compound, system, functional, remark, result
a Si dangling bond (backed by three O) near the interface of SiO2 on Si0.75Ge0.25(110) strained to Si, "4.3 Å into the amorphous SiO2 from interface 2, total charge 0, reaction: Si-Cl + H2O → Si-OH + HCl", r²SCAN, one path at one site in one model; an end point may not be fully relaxed; not checked against measurements, energy of the initial state relative to the neutral passivated site alone and H2O in the gas -0.15 eV; energy of the transition state relative to the neutral passivated site alone and H2O in the gas 0.85 eV; energy of the final state relative to the neutral passivated site alone and H2O in the gas 0.32 eV
a Ge dangling bond (backed by two Ge and one Si) near the interface of SiO2 on relaxed Si0.25Ge0.75(001), "0.5 Å into the Si0.25Ge0.75 from interface 2, total charge 0, reaction: Ge-H + H2O → Ge-OH + H2", r²SCAN, one path at one site in one model; not checked against measurements, energy of the initial state relative to the neutral passivated site alone and H2O in the gas -0.29 eV; energy of the transition state relative to the neutral passivated site alone and H2O in the gas 1.79 eV